| compound | space group | method | remark | formation energy per atom [eV/atom] |
|---|---|---|---|---|
| In2S2Te | I41md | PET-MAD-S 1.6 (machine-learned potential) | - | -0.67 |
| Rh₂As | No. 225 | AM05 | - | -0.44 |
| InGa₂P₃ | No. 9 | DFT-LDA | doubtful: it includes the strain energy of another functional's geometry | -0.33 |
| NbAlCo₄ | No. 216 | TM | doubtful | -0.21 |
| TlIn₄Br₅ | No. 71 | r2SCAN meta-GGA | - | -0.85 |
| Mg₃Pt₂ZnSi₂ | No. 156 | r2SCAN+rVV10 | - | -0.59 |
| CsAuO | No. 63 | DFT (PBEsol) | - | -0.82 |
| ZrVSi | No. 129 | HSE06 hybrid DFT | - | -0.89 |
| Zr2NbIr | Ama2 | HSE06 hybrid DFT | - | -0.48 |
| MgLa₂Zn | No. 225 | MS0 | - | -0.18 |
| Hf₂CuIn | No. 123 | r2SCAN meta-GGA | - | -0.16 |
| Pt₄CuAl₃ | No. 123 | r2SCAN+rVV10 | doubtful: it includes the strain energy of another functional's geometry | -0.87 |